Calculated properties

| Formula | Space group | Method | Result |
|---|---|---|---|
| monoclinic C₁₃H₉BrN₄ | Cc | r2SCAN+rVV10 | occupation n_4p per Br atom 5.0; VBM-referenced center of mass of the occupied Br 4p partial DOS -2.45 eV |
| tetragonal InAg₂Y₅ | I4/mcm | r2SCAN | occupation n_5p per In atom 2.8; EF-referenced center of mass of the occupied In 5p partial DOS -1.52 eV |